Tetrakis(dimethylamido)hafnium adsorbed on a full inhibitor layer of aniline (bound by aniline + OH* → C6H6N* + H2O; 4.6 per nm²) on hydroxylated monoclinic HfO2(-111) slab with a terminal OH density of 2.3 nm⁻² and a bridging OH density of 2.3 nm⁻² (1.31 nm² periodic slab model) was studied in HSE06-D3(BJ)//r²SCAN+rVV10 (remark: not checked against measurements), where its adsorption energy of the intact molecule, negative when bound equals -0.70 eV.